Task: estimate the r2SCAN+rVV10 result for a (331) slab of In₇Te (space group Fm3̄m).
Answer: γ_surf 0.41 J/m^2

Q: What does r²SCAN give for a (130) slab of Zn₁₁Zr₃ (space group Immm)?
A: The γ_surf is 1.51 J/m^2.

Task: estimate the r²SCAN result for a (101) slab of Ti₃SrO₇ (space group P2₁/m).
Answer: γ_surf 0.66 J/m^2

Q: What does r²SCAN give for a (320) slab of BeZnO₂ (space group Pna2₁)?
A: The γ_surf is 1.28 J/m^2.